* CuLa3O6 (No. 10): BSE on r2SCAN linear dichroism in O K-edge XAS 2.42 Mb, E_CBM − E_peak for the first O K-edge XANES peak (BSE) 1.6 eV
* B3O3F3 (No. 167): BSE on r2SCAN linear dichroism in O K-edge XAS 8.49 Mb, E_CBM − E_peak for the first O K-edge XANES peak (BSE) 3.6 eV
* SbNOF6 (No. 1): BSE on r2SCAN linear dichroism in O K-edge XAS 15.46 Mb, E_CBM − E_peak for the first O K-edge XANES peak (BSE) 7.9 eV
* TaOCl3 (No. 176): BSE on r2SCAN linear dichroism in O K-edge XAS 5.57 Mb, E_CBM − E_peak for the first O K-edge XANES peak (BSE) 1.3 eV